| crystal | symmetry | system | functional | remark | energy relative to the C2/m order with 39% unlike pairs [meV/atom] |
|---|---|---|---|---|---|
| Sn3S4Se2 | C2/m | C2/m order with 44% unlike pairs | SevenNet-0 (machine-learned potential) | doubtful: it includes the strain energy of another functional's geometry | 1.049 |